Simulation summary

Compound; Case; Theory; Remark; Result
amorphous In-Ga-Zn-O (In:Ga:Zn = 1:3:6); O atom (bonded to 4 Zn at 1.93 to 2.20 Å), defect-free, melt-quenched sample 6; r2SCAN with semicore states; "such values missed their lab check; a learned potential made the glass; the sign means little, as η is near 1"; quadrupole coupling C_Q of ¹⁷O -1.23 MHz
amorphous In-Ga-Zn-O (In:Ga:Zn = 1:3:2); "O atom (bonded to 1 In, 1 Ga and 2 Zn; 3.08 Å from the defect) at an O vacancy (charge +2; the missing O was bonded to 2 In and 1 Ga; nearest metals In at 2.2 Å, Ga at 2.8 Å, In at 3.0 Å, Zn at 3.2 Å and Ga at 3.3 Å)"; HSE06 on r2SCAN geometries; "such values missed their lab check; a learned potential made the glass"; quadrupole coupling C_Q of ¹⁷O 3.66 MHz
amorphous In-Ga-Zn-O (In:Ga:Zn = 1:2:1); O atom (bonded to 1 In, 1 Ga and 1 Zn at 1.85 to 2.04 Å), defect-free, melt-quenched sample 5; LAK on r2SCAN geometries; "such values missed their lab check; a learned potential made the glass"; quadrupole coupling C_Q of ¹⁷O 4.24 MHz
amorphous In-Ga-Zn-O (In:Ga:Zn = 2:3:1); "O atom (bonded to 3 Ga; 3.26 Å from the defect) at an O vacancy (charge 0; the missing O was bonded to 2 In, 1 Ga and 1 Zn; nearest metals Zn at 1.4 Å, In at 1.8 Å, In at 2.3 Å, Ga at 2.7 Å and Ga at 3.8 Å)"; DFT-r2SCAN; "such values missed their lab check; a learned potential made the glass"; "quadrupole coupling C_Q of ¹⁷O 5.60 MHz; field-gradient asymmetry η 0.24"
amorphous InZnO_x (In/Zn = 1/3); "O atom (bonded to 1 In and 3 Zn; 3.44 Å from the defect) at interstitial H (charge -1; as a hydroxyl; nearest metals Zn at 2.3 Å, Zn at 2.5 Å, Zn at 2.7 Å, In at 2.7 Å and In at 2.7 Å)"; LAK on r2SCAN geometries; "such values missed their lab check; a learned potential made the glass; it may ionize in a larger cell; metals trap two of the electrons, and in HSE06 such forms are almost never as stable as charge +1"; quadrupole coupling C_Q of ¹⁷O -1.33 MHz
amorphous Ga-Zn oxide (Ga:Zn = 5:1); "O atom (bonded to 3 Ga; 3.13 Å from the defect) at an O vacancy with one H 2.2 Å away (charge -1; as H on metal; the missing O was bonded to 2 Ga and 1 Zn; the metals nearest to the vacant site are Ga at 1.6 Å, Ga at 1.7 Å, Zn at 2.4 Å, Ga at 3.0 Å and Ga at 3.1 Å)"; DFT-r2SCAN; "such values missed their lab check; a learned potential made the glass; metals trap two of the electrons"; "quadrupole coupling C_Q of ¹⁷O 4.80 MHz; field-gradient asymmetry η 0.36"
amorphous GaZnO_x (Ga/Zn = 1/2); "O atom (bonded to 1 Ga and 3 Zn; 2.91 Å from the defect) at an O vacancy holding one H (charge +1; as H on metal; the missing O was bonded to 1 Ga and 3 Zn; nearest metals Zn at 1.8 Å, Zn at 1.9 Å, Zn at 2.8 Å, Ga at 3.0 Å and Zn at 3.2 Å)"; DFT-r2SCAN; "such values missed their lab check; a learned potential made the glass; includes a lasting rearrangement of the glass; the sign means little, as η is near 1"; "quadrupole coupling C_Q of ¹⁷O 3.44 MHz; field-gradient asymmetry η 0.96"
amorphous InGaO_x (In/Ga = 1/5); "O atom (bonded to 2 In and 2 Ga; to 3 In and 1 Ga without the defect; 2.51 Å from the defect) at interstitial H (charge -1; as a hydroxyl; nearest metals Ga at 2.4 Å, Ga at 2.7 Å, In at 2.7 Å, Ga at 2.8 Å and In at 3.2 Å)"; LAK on r2SCAN geometries; "such values missed their lab check; a learned potential made the glass; it may ionize in a larger cell; metals trap two of the electrons, and in HSE06 such forms are almost never as stable as charge +1; the sign means little, as η is near 1"; quadrupole coupling C_Q of ¹⁷O -1.35 MHz